* Re (single atom) / free-standing pristine 1L 1T-HfSe$_2$, where it lands, in a periodic sheet of 48 atoms: HSE06+rVV10 on r²SCAN+rVV10 geometries top filled electronic level, measured from the vacuum level on the side where the atom sits -5.44 eV, absolute LUMO level on the vacuum scale, atom side -4.73 eV
* one Ir atom on unsupported monolayer h-BN with one missing B atom, where it lands, in a periodic sheet of 71 atoms: HSE06+rVV10 on r²SCAN+rVV10 geometries top filled electronic level, measured from the vacuum level on the side where the atom sits -5.61 eV, absolute LUMO level on the vacuum scale, atom side -2.25 eV
* one Mo atom on free-standing monolayer 1H-MoTe2 with O in place of one Te of the upper face, where it lands from above, in a periodic sheet of 63 atoms: r²SCAN+rVV10 top filled electronic level, measured from the vacuum level on the side where the atom sits -4.36 eV, absolute LUMO level on the vacuum scale, atom side -3.80 eV
* one Re atom on free-standing monolayer 1H-MoS2 with one Mo vacancy, where it lands, in a periodic sheet of 80 atoms: r²SCAN+rVV10 (remark: the spin state depends on the k-mesh) top filled electronic level, measured from the vacuum level on the side where the atom sits -4.59 eV, absolute LUMO level on the vacuum scale, atom side -4.41 eV
* Cs (single atom) / free-standing pristine 1L 1T-ZrS$_2$, where it lands, in a periodic sheet of 48 atoms: HSE06+rVV10 on r²SCAN+rVV10 geometries (remark: the spin state depends on the k-mesh) top filled electronic level, measured from the vacuum level on the side where the atom sits -3.97 eV, absolute LUMO level on the vacuum scale, atom side -3.72 eV
* one Pd atom on a free-standing octahedral (1T) PtS$_2$ monolayer missing one S atom from the upper face and a nearest S atom from the lower face, where it lands, in a periodic sheet of 46 atoms: r²SCAN+rVV10 top filled electronic level, measured from the vacuum level on the side where the atom sits -5.95 eV, absolute LUMO level on the vacuum scale, atom side -4.93 eV
* one In atom on free-standing monolayer 1T-PtSe2 with one Se vacancy in the upper face, where it lands from above, in a periodic sheet of 47 atoms: HSE06+rVV10 on r²SCAN+rVV10 geometries top filled electronic level, measured from the vacuum level on the side where the atom sits -5.55 eV, absolute LUMO level on the vacuum scale, atom side -4.64 eV
* one Rh atom on free-standing monolayer 1H-MoS$_2$ with O substituting both S atoms of one column, where it lands, in a periodic sheet of 81 atoms: HSE06+rVV10 on r²SCAN+rVV10 geometries top filled electronic level, measured from the vacuum level on the side where the atom sits -5.54 eV, absolute LUMO level on the vacuum scale, atom side -4.14 eV
* one copper atom on an unsupported, defect-free monolayer of 1H-MoS$_2$, where it lands, in a periodic sheet of 81 atoms: r²SCAN+rVV10 top filled electronic level, measured from the vacuum level on the side where the atom sits -4.44 eV, absolute LUMO level on the vacuum scale, atom side -4.25 eV
* one Co atom on free-standing monolayer 1H-WSe2 with a vacancy of one W and three of its Se neighbours (cut from the upper face), where it lands from above, in a periodic sheet of 77 atoms: HSE06+rVV10 on r²SCAN+rVV10 geometries top filled electronic level, measured from the vacuum level on the side where the atom sits -5.22 eV, absolute LUMO level on the vacuum scale, atom side -4.26 eV
* one W atom on free-standing monolayer 1H-WSe2 with one Se vacancy in the upper face, where it lands from above, in a periodic sheet of 80 atoms: r²SCAN+rVV10 top filled electronic level, measured from the vacuum level on the side where the atom sits -4.50 eV, absolute LUMO level on the vacuum scale, atom side -3.95 eV
* Rh single atom + 2 V_Se2 (adjacent columns) in free-standing 1H-MoSe$_2$ monolayer, where it lands, in a periodic sheet of 77 atoms: HSE06+rVV10 on r²SCAN+rVV10 geometries top filled electronic level, measured from the vacuum level on the side where the atom sits -5.60 eV, absolute LUMO level on the vacuum scale, atom side -4.74 eV
* Y (single atom) / free-standing pristine 1L 1T-PtSe$_2$, where it lands, in a periodic sheet of 48 atoms: r²SCAN+rVV10 top filled electronic level, measured from the vacuum level on the side where the atom sits -4.73 eV, absolute LUMO level on the vacuum scale, atom side -4.36 eV
* one Ni atom on unsupported monolayer h-BN with one missing B atom, where it lands, in a periodic sheet of 71 atoms: r²SCAN+rVV10 top filled electronic level, measured from the vacuum level on the side where the atom sits -5.19 eV, absolute LUMO level on the vacuum scale, atom side -4.60 eV
* Mo (single atom) / free-standing pristine 1L GaS, where it lands, in a periodic sheet of 64 atoms: HSE06+rVV10 on r²SCAN+rVV10 geometries top filled electronic level, measured from the vacuum level on the side where the atom sits -4.21 eV, absolute LUMO level on the vacuum scale, atom side -3.60 eV
* one Hf atom on a free-standing trigonal-prismatic (1H) MoS$_2$ monolayer missing one S atom from its upper face, where it lands from above, in a periodic sheet of 80 atoms: r²SCAN+rVV10 top filled electronic level, measured from the vacuum level on the side where the atom sits -5.56 eV, absolute LUMO level on the vacuum scale, atom side -4.05 eV
* one Sn atom on a free-standing h-BN monolayer with a four-atom vacancy (one N atom plus its three nearest neighbors removed), where it lands, in a periodic sheet of 68 atoms: HSE06+rVV10 on r²SCAN+rVV10 geometries top filled electronic level, measured from the vacuum level on the side where the atom sits -6.53 eV, absolute LUMO level on the vacuum scale, atom side -4.89 eV
* one In atom on free-standing pristine monolayer h-BN, where it lands, in a periodic sheet of 72 atoms: HSE06+rVV10 on r²SCAN+rVV10 geometries top filled electronic level, measured from the vacuum level on the side where the atom sits -3.11 eV, absolute LUMO level on the vacuum scale, atom side -2.21 eV
* Zn (single atom) / free-standing pristine 1L GaS, where it lands, in a periodic sheet of 64 atoms: r²SCAN+rVV10 top filled electronic level, measured from the vacuum level on the side where the atom sits -5.98 eV, absolute LUMO level on the vacuum scale, atom side -3.72 eV
* one zinc atom on an unsupported, defect-free monolayer of 1H-WSe$_2$, where it lands, in a periodic sheet of 81 atoms: r²SCAN+rVV10 top filled electronic level, measured from the vacuum level on the side where the atom sits -5.38 eV, absolute LUMO level on the vacuum scale, atom side -3.68 eV
* isolated V atom on free-standing monolayer h-BN with a tetravacancy (one N and its 3 neighbours removed) whose 6 rim sites are occupied by O, where it lands, in a periodic sheet of 68 atoms: HSE06+rVV10 on r²SCAN+rVV10 geometries top filled electronic level, measured from the vacuum level on the side where the atom sits -2.90 eV, absolute LUMO level on the vacuum scale, atom side -1.67 eV
* single Re atom on free-standing ML 1H-WSe$_2$ with one empty Se column, where it lands, in a periodic sheet of 79 atoms: r²SCAN+rVV10 top filled electronic level, measured from the vacuum level on the side where the atom sits -4.51 eV, absolute LUMO level on the vacuum scale, atom side -4.00 eV
* Mn (single atom) / free-standing pristine 1L GaS, where it lands, in a periodic sheet of 64 atoms: r²SCAN+rVV10 top filled electronic level, measured from the vacuum level on the side where the atom sits -3.84 eV, absolute LUMO level on the vacuum scale, atom side -3.59 eV
* one Ti atom on free-standing monolayer 1T-PtSe2 with two Se vacancies, one in each face and as close as they can be, where it lands, in a periodic sheet of 46 atoms: HSE06+rVV10 on r²SCAN+rVV10 geometries top filled electronic level, measured from the vacuum level on the side where the atom sits -5.68 eV, absolute LUMO level on the vacuum scale, atom side -4.27 eV
* Mn single atom on free-standing 1L h-BN with a 5-7-7-5 Stone-Wales defect, where it lands from above, in a periodic sheet of 72 atoms: HSE06+rVV10 on r²SCAN+rVV10 geometries (remark: the atom heals the defect) top filled electronic level, measured from the vacuum level on the side where the atom sits -4.11 eV, absolute LUMO level on the vacuum scale, atom side -2.14 eV
* Au (single atom) / free-standing pristine 1L GaSe, where it lands, in a periodic sheet of 64 atoms: HSE06+rVV10 on r²SCAN+rVV10 geometries top filled electronic level, measured from the vacuum level on the side where the atom sits -5.07 eV, absolute LUMO level on the vacuum scale, atom side -4.22 eV
* one Co atom on free-standing pristine monolayer h-BN, at 2% biaxial tension, where it lands, in a periodic sheet of 72 atoms: HSE06+rVV10 on r²SCAN+rVV10 geometries top filled electronic level, measured from the vacuum level on the side where the atom sits -3.93 eV, absolute LUMO level on the vacuum scale, atom side -1.97 eV
* Mo single atom on free-standing 1L h-BN with a 5-7-7-5 Stone-Wales defect, where it lands from above, in a periodic sheet of 72 atoms: r²SCAN+rVV10 (remark: the atom heals the defect) top filled electronic level, measured from the vacuum level on the side where the atom sits -4.40 eV, absolute LUMO level on the vacuum scale, atom side -1.42 eV
* single Cu atom on free-standing ML 1H-WS$_2$ with one empty S column, where it lands, in a periodic sheet of 79 atoms: r²SCAN+rVV10 top filled electronic level, measured from the vacuum level on the side where the atom sits -4.81 eV, absolute LUMO level on the vacuum scale, atom side -4.39 eV
* one lead atom on an unsupported, defect-free monolayer of 1H-WSe$_2$, where it lands, in a periodic sheet of 81 atoms: r²SCAN+rVV10 top filled electronic level, measured from the vacuum level on the side where the atom sits -4.32 eV, absolute LUMO level on the vacuum scale, atom side -3.58 eV
* Cd (single atom) / free-standing pristine 1L 1T-SnS$_2$, where it lands, in a periodic sheet of 48 atoms: r²SCAN+rVV10 top filled electronic level, measured from the vacuum level on the side where the atom sits -5.42 eV, absolute LUMO level on the vacuum scale, atom side -4.75 eV
* one Ni atom on a free-standing trigonal-prismatic (1H) MoSe$_2$ monolayer missing one Se atom from its upper face, where it lands from above, in a periodic sheet of 80 atoms: HSE06+rVV10 on r²SCAN+rVV10 geometries top filled electronic level, measured from the vacuum level on the side where the atom sits -5.72 eV, absolute LUMO level on the vacuum scale, atom side -4.14 eV